First-principles data

Compound & Symmetry & Case & Theory & Remark & Result \\
\hline
Sr2HfPbO6 & P2_1/c & - & r2SCAN & - & atomic volume 14.1 Å3/atom \\
Sc2AgGa2(100) surface & P4/mbm & d_slab = 13.4 Å & LDA & - & work function Φ 3.88 eV \\
wolframite-type InVO4 & P2/c & Ga substituting for V, 1 in 4 & PBEsol & - & theoretical HOMO-LUMO gap 0.000 eV \\
Ba2CdB2O6(100) surface & C2/m & d_slab = 8.5 Å & HSE06 & - & ionisation energy 5.10 eV \\
Mo3Se3I & R-3 & neutral molybdenum monovacancy (V_Mo), 28-atom supercell, referenced to the pure elements & LDA & doubtful: it includes the strain energy of another functional's geometry & formation energy E_f 2.24 eV \\
SnP2O6F2 & P-3 & - & SevenNet-l3i5+D3(BJ) (machine-learned potential) & - & G_VRH 21.08 GPa; modulus of elasticity (Hill average) 48.02 GPa; c11 78.74 GPa; c12 -3.48 GPa; c13 12.30 GPa; c33 22.65 GPa \\
ScTi7As8 & Cm & - & PBEsol & - & atomic volume 17.2 Å3/atom \\
InGaAl2P2As2 & Cm & - & PET-OMat-S+D3(BJ) (machine-learned potential) & - & highest phonon frequency at q = 0 for the cell used in the calculation 411.9 cm^-1 \\
TaNbMoP3 & Cm & (010) surface, 6.5 Å film & AM05 & doubtful: it includes the strain energy of another functional's geometry & specific surface energy 2.68 J/m² \\
CdZnSi2As4 & I-4 & Ag substituting for Cd, 1 in 5 & TASK & - & theoretical largest Eg near the Fermi energy 1.782 eV; theoretical HOMO-LUMO gap 0.000 eV \\
InGaO2(10-10) surface & R-3m & d_slab = 4.3 Å & r2SCAN & - & theoretical energy gap 0.00 eV \\
ScZrSnC(11-20) surface & P6_3mc & d_slab = 8.3 Å & r2SCAN & - & work function Φ 3.30 eV \\
MnFe2Al & F-43m & neutral aluminum on the manganese site (Al_Mn), 32-atom simulation cell & r2SCAN & doubtful: the cell may not be fully relaxed & total spin moment per cell 18.34 μ_B; maximum local spin moment 3.272 μ_B \\
BaO & - & (10-10) film, about 8 Å thick, with Ca for the outermost Ba & rev-vdW-DF2 & - & ionisation energy 3.87 eV \\
V3Si & C2 & - & HSE06 & - & density of states within about 0.4 eV of the Fermi energy 0.536 states/eV per atom \\
Mg2Cd2ZnS5(010) surface & Cm & d_slab = 6.0 Å & HSE06 & - & ionisation energy 6.70 eV \\
Zr6MnZn5 & Immm & - & optPBE-vdW & - & density of states within about 0.4 eV of the Fermi energy 0.586 states/eV per atom \\
Ag3PO4 & R3c & neutral silver monovacancy (V_Ag), 32-atom simulation cell & HLE16 & - & theoretical largest Eg near the Fermi energy 2.632 eV; theoretical HOMO-LUMO gap 0.000 eV \\
ScIn2AlN4 & Amm2 & cadmium dopant on a scandium site (Cd_Sc), site fraction 1/4 & optB88-vdW & - & theoretical largest Eg near the Fermi energy 0.962 eV; theoretical HOMO-LUMO gap 0.154 eV \\
Ag2HgSnSe2Te2 & Fmm2 & bismuth dopant on a mercury site (Bi_Hg), site fraction 1/4 & r2SCAN & - & density of states within about 0.4 eV of the Fermi energy 0.141 states/eV per atom \\
Cd3SSeTe & P6_3mc & - & mBEEF & - & reciprocal of the direction-averaged inverse hole effective mass 0.357 m₀ \\
La4AlSbSeS & P-1 & - & PBEsol & - & atomic volume 29.1 Å3/atom \\
MgS2 & Pa-3 & - & HSE06 & - & a 6.091 Å; ρ 2.599 g cm⁻³; ⟨dNN⟩ 2.243 Å; shortest interatomic distance 2.070 Å \\
YZrN2(11-20) surface & R-3m & d_slab = 13.2 Å & PET-OMAD-S (machine-learned potential) & - & specific surface energy 2.53 J/m² \\